Simulation summary

At the r2SCAN+rVV10 level, Sr2Sc3Bi4 (P21/c) shows a Sc spin moment magnitude (with SOC) of 0.24 μB and a total spin moment (SOC included) of 1.06 μB per formula unit. At the r2SCAN+U level, doubly ordered perovskite NaYNiWO6 shows a Ni spin moment magnitude (with SOC) of 1.70 μB. At the r2SCAN+rVV10 level, KCdPuTe3 (Cmcm) shows a Pu spin moment magnitude (with SOC) of 4.82 μB and a total spin moment (SOC included) of 4.87 μB per formula unit. According to r²SCAN, K6NpO6 (R-3) has a Np spin moment magnitude (with SOC) of 0.98 μB and a total spin moment (SOC included) of 0.95 μB per formula unit. At the r²SCAN level, KNpV2O8 (C2/m) shows a Np spin moment magnitude (with SOC) of 1.64 μB and a total spin moment (SOC included) of 1.88 μB per formula unit. According to r2SCAN+rVV10, NaPuSn2Cl8 (P-1) has a Pu spin moment magnitude (with SOC) of 4.54 μB and a total spin moment (SOC included) of 4.86 μB per formula unit. According to r2SCAN+rVV10, Tl2ReI2Br4 (C2/m) has a Re spin moment magnitude (with SOC) of 1.86 μB. According to r2SCAN+U+rVV10, Tl3Cu2Br2Cl5 (I4/mmm) has a Cu spin moment magnitude (with SOC) of 0.40 μB. According to r2SCAN+U, Ba3FeSn2O9 (P-3m1) has a Fe spin moment magnitude (with SOC) of 3.68 μB and a total spin moment (SOC included) of 4.00 μB per formula unit. According to r²SCAN, MnCuAu2 (Pmmn) has a Mn spin moment magnitude (with SOC) of 4.17 μB and a total spin moment (SOC included) of 4.38 μB per formula unit. At the r²SCAN level, V2CoPt3 (Cmmm) shows a V spin moment magnitude (with SOC) of 1.61 μB and a Co spin moment magnitude (with SOC) of 1.86 μB. According to r2SCAN+rVV10, CsTl2CuBr5 (I4/mcm) has a Cu spin moment magnitude (with SOC) of 0.35 μB. According to r2SCAN+rVV10, K2NaUTe4 (P2/m) has a U spin moment magnitude (with SOC) of 1.55 μB. According to r²SCAN, UCm4O10 (I4/m) has a U spin moment magnitude (with SOC) of 0.21 μB, a magnitude of the Cm spin magnetic moment with spin-orbit coupling of 5.90 μB and a total spin moment (SOC included) of 25.28 μB per formula unit. At the r2SCAN+U level, Pu2O(AsO4)2 (C2221) shows a Pu spin moment magnitude (with SOC) of 3.27 μB and a total spin moment (SOC included) of 7.69 μB per formula unit. At the r2SCAN+rVV10 level, Ag3OsI2Br6 (C2/m) shows an Os spin moment magnitude (with SOC) of 1.13 μB. According to r2SCAN+rVV10, CsScPuBr6 (C2) has a Sc spin moment magnitude (with SOC) of 0.34 μB, a Pu spin moment magnitude (with SOC) of 5.02 μB and a total spin moment (SOC included) of 5.86 μB per formula unit. At the r2SCAN+U level, HgMnF6 (R-3) shows a Mn spin moment magnitude (with SOC) of 2.51 μB and a total spin moment (SOC included) of 3.00 μB per formula unit. According to r2SCAN+rVV10, Cs2Ce2PaSe6 (C2/m) has a Ce spin moment magnitude (with SOC) of 1.00 μB, a Pa spin moment magnitude (with SOC) of 0.86 μB and a total spin moment (SOC included) of 2.91 μB per formula unit. According to r²SCAN, IrPd5 (P-6m2) has an Ir spin moment magnitude (with SOC) of 0.37 μB and a total spin moment (SOC included) of 1.85 μB per formula unit. At the r²SCAN level, BiNpPuO2 (Cmcm) shows a Np spin moment magnitude (with SOC) of 3.05 μB, a Pu spin moment magnitude (with SOC) of 4.11 μB and a total spin moment (SOC included) of 8.28 μB per formula unit. At the r2SCAN+U level, Tl3Ni2PaO6 (C2/m) shows a Ni spin moment magnitude (with SOC) of 1.69 μB. At the r²SCAN level, Hf2V4Ga3N3 (C2/c) shows a V spin moment magnitude (with SOC) of 0.99 μB. At the r2SCAN+U+rVV10 level, CsHg2MnI8 (P-1) shows a Mn spin moment magnitude (with SOC) of 4.46 μB and a total spin moment (SOC included) of 4.26 μB per formula unit. At the r²SCAN level, FeTe2 (Pa-3) shows a Fe spin moment magnitude (with SOC) of 3.17 μB. According to r²SCAN, RhPt2Cu (P4/mmm) has a Rh spin moment magnitude (with SOC) of 1.02 μB, a Pt spin moment magnitude (with SOC) of 0.32 μB and a total spin moment (SOC included) of 1.67 μB per formula unit. According to r²SCAN, TaMnFe4 (F-43m) has a Ta spin moment magnitude (with SOC) of 0.78 μB, a Mn spin moment magnitude (with SOC) of 3.61 μB, a Fe spin moment magnitude (with SOC) of 2.50 μB and a total spin moment (SOC included) of 11.98 μB per formula unit. According to r2SCAN+rVV10, CrTaTe4 (C2/m) has a Cr spin moment magnitude (with SOC) of 3.00 μB. At the r²SCAN level, CoPt2Cu (Pmmm) shows a Co spin moment magnitude (with SOC) of 2.23 μB, a Pt spin moment magnitude (with SOC) of 0.25 μB and a total spin moment (SOC included) of 2.66 μB per formula unit. According to r2SCAN+U, RbIn2NpBr6 (R3) has a Np spin moment magnitude (with SOC) of 3.65 μB and a total spin moment (SOC included) of 3.88 μB per formula unit. According to r2SCAN+U, NiGeTaO6 (P42nm) has a Ni spin moment magnitude (with SOC) of 1.10 μB and a total spin moment (SOC included) of 1.00 μB per formula unit. At the r²SCAN level, Y6RhIr5 (Cmmm) shows an Ir spin moment magnitude (with SOC) of 0.14 μB.